Computed values

Ti2N2O (space group Cc), -2.4% biaxial strain in the (001) plane; PBE; volume 10.3 Å³ per atom
Ru3NiGeSi3 (space group Pm, No. 6); LDA; electronic density of states near the Fermi level (within about 0.2 eV) 0.387 states/eV per atom
Zr2NbN3 (space group P-3m1, No. 164); LDA; electronic density of states near the Fermi level (within about 0.2 eV) 0.378 states/eV per atom
WCrP2Cl2 (space group P-6m2, No. 187); LDA; electronic density of states near the Fermi level (within about 0.2 eV) 0.821 states/eV per atom